Computed values

- layer of O adatoms on the Si-terminated (111) surface of C54-phase TiSi₂, lateral cell area: 1.36 nm²: optB88-vdW//rev-vdW-DF2 (remark: not checked against measurements; the surface itself rearranges; lies above a mixture of thinner and denser layers in rev-vdW-DF2; may be far too high, as forms that rebuild the surface were set aside) average formation energy per adsorbed species at 15.4 per square nanometre, relative to O₂ in the gas phase -3.94 eV
- iodine adatom layer on the aluminum-terminated (001) surface of θ-CuAl₂, lateral cell area: 1.46 nm²: RPBE//rev-vdW-DF2 (remark: not checked against measurements) average formation energy per adsorbed species at 6.2 per square nanometre, relative to I2 in the gas phase -1.21 eV, average formation energy per adsorbed species at 6.8 per square nanometre, relative to I2 in the gas phase -1.04 eV
- Al(CH₃)-covered Mo(111), lateral cell area: 1.2 nm²: rev-vdW-DF2 (remark: not checked against measurements) mean reaction energy per adsorbate for forming the adlayer from Al(s), CH₄(g) and H₂(g), at 0.8 nm⁻² -1.15 eV, mean reaction energy per adsorbate for forming the adlayer from Al(s), CH₄(g) and H₂(g), at 2.5 nm⁻² -1.24 eV, mean reaction energy per adsorbate for forming the adlayer from Al(s), CH₄(g) and H₂(g), at 4.2 nm⁻² -1.23 eV, mean reaction energy per adsorbate for forming the adlayer from Al(s), CH₄(g) and H₂(g), at 5.8 nm⁻² -1.12 eV, mean reaction energy per adsorbate for forming the adlayer from Al(s), CH₄(g) and H₂(g), at 6.7 nm⁻² -1.09 eV, mean reaction energy per adsorbate for forming the adlayer from Al(s), CH₄(g) and H₂(g), at 8.3 nm⁻² -0.90 eV
- iodine adatom layer on the Al₃Sc(111) surface exposing both aluminum and scandium, lateral cell area: 1.16 nm²: rev-vdW-DF2 (remark: not checked against measurements) average formation energy per adsorbed species at 0.9 per square nanometre, relative to I2 in the gas phase -1.94 eV, average formation energy per adsorbed species at 1.7 per square nanometre, relative to I2 in the gas phase -1.95 eV, average formation energy per adsorbed species at 2.6 per square nanometre, relative to I2 in the gas phase -1.93 eV, average formation energy per adsorbed species at 3.4 per square nanometre, relative to I2 in the gas phase -1.91 eV, average formation energy per adsorbed species at 4.3 per square nanometre, relative to I2 in the gas phase -1.85 eV, average formation energy per adsorbed species at 5.2 per square nanometre, relative to I2 in the gas phase -1.80 eV
- Si adlayer on δ-Ni₂Si (100) with Ni termination, indexed with b < a < c, lateral cell area: 1.05 nm²: RPBE//rev-vdW-DF2 (remark: not checked against measurements; the surface itself rearranges) mean energy of formation per adsorbate from SiH₄(g) and H₂(g) at 19.1 per nm² -0.02 eV
- C5H4Me adsorbate layer on the (0001) facet of Ru, lateral cell area: 1.59 nm²: rev-vdW-DF2 (remark: not checked against measurements) mean energy of formation per adsorbate from CH₄(g) and H₂(g) at 0.6 per nm² 3.97 eV, mean energy of formation per adsorbate from CH₄(g) and H₂(g) at 1.3 per nm² 4.04 eV, mean energy of formation per adsorbate from CH₄(g) and H₂(g) at 1.9 per nm² 4.12 eV, mean energy of formation per adsorbate from CH₄(g) and H₂(g) at 2.5 per nm² 4.21 eV, mean energy of formation per adsorbate from CH₄(g) and H₂(g) at 3.1 per nm² 4.73 eV, mean energy of formation per adsorbate from CH₄(g) and H₂(g) at 4.4 per nm² 5.46 eV
- CoAl(110) slab with Al/Co termination and a NH₂ adsorbate layer, lateral cell area: 0.91 nm²: RPBE//rev-vdW-DF2 (remark: not checked against measurements; the surface itself rearranges; at best metastable in rev-vdW-DF2) mean energy of formation per adsorbate from NH₃(g) and H₂(g) at 14.3 per nm² 0.58 eV, mean energy of formation per adsorbate from NH₃(g) and H₂(g) at 15.4 per nm² 0.83 eV
- NH₂-covered W(110), lateral cell area: 1.14 nm²: RPBE//rev-vdW-DF2 mean energy of formation per adsorbate from NH₃(g) and H₂(g) at 10.5 per nm² -0.38 eV, mean energy of formation per adsorbate from NH₃(g) and H₂(g) at 12.3 per nm² -0.18 eV, mean energy of formation per adsorbate from NH₃(g) and H₂(g) at 14.1 per nm² 0.01 eV